DFT results

r2SCAN gives Cu3GeCl2F6 in No. 12 a Cl magnetic moment of 0.04 μ_B.
r2SCAN gives CeIr3B2 in No. 191 a Ce 5d contribution to N(EF) in states per eV per Ce atom of 0.11, a Ce 4f contribution to N(EF) in states per eV per Ce atom of 0.53, an Ir 5d contribution to N(EF) in states per eV per Ir atom of 0.36 and a B 2p contribution to N(EF) in states per eV per B atom of 0.12.
r2SCAN gives AgAlGeS4 in No. 82 a conduction-band effective mass parallel to the ab plane of 1.4 mₑ and an electron effective mass along [001] of 2.3 mₑ.
r2SCAN gives Sr4SnRuO8 in No. 123 an average volume per atom of 14.3 Å³/atom.
r2SCAN predicts that Cu8Al2Ge in C2/m has an avg. Bader vol. (Cu) of 13.1 Å³, an avg. Bader vol. (Al) of 7.6 Å³ and an avg. Bader vol. (Ge) of 14.8 Å³.
r2SCAN+rVV10 gives Na2YGaCl6 in No. 146 an Y 4d orbital occupancy per atom of 1.6, a Ga 4s orbital occupancy per atom of 1.9, a barycentre of the filled part of the Ga 4s band referenced to the valence band edge Ev of -2.38 eV, a Ga 4p orbital occupancy per atom of 0.8, a Cl 3p orbital occupancy per atom of 5.5 and a barycentre of the filled part of the Cl 3p band referenced to the valence band edge Ev of -2.39 eV.
r2SCAN gives SrPd4Sb2 in P42/mnm a C11 of 127 GPa, a C12 of 85.0 GPa, a C13 of 97.1 GPa, a C33 of 162 GPa, a C44 of 47.9 GPa and a C66 of 43.0 GPa.
r2SCAN predicts that Pd4Cu3Ag2 in No. 12 has a free-carrier plasma frequency of 5.57 eV, an RMS Fermi velocity of 6.13 ×10⁵ m/s, a ρ0λ product of 11.7 ×10⁻¹⁶ Ω m², a lowest Drude plasma frequency of 5.26 eV, a ħω_p (max) of 6.04 eV and a ρ × λ (best axis) of 10.8 ×10⁻¹⁶ Ω m².
r2SCAN gives La2PdZn4Ga3 in No. 115 a resistivity–mean free path product along the worst axis of 19.7 ×10⁻¹⁶ Ω m².
r2SCAN gives KLuP2S6 in P-1 a formation energy of -1.09 eV atom⁻¹.
r2SCAN+rVV10 predicts that VSe2 in No. 12 has a ⟨ε2^inter⟩ (800–2500 nm) of 14.
r2SCAN gives NiSi3P3 in No. 4 an average Bader charge of Ni of -0.19 e, an average Bader charge of Si of 1.43 e and an average Bader charge of P of -1.36 e.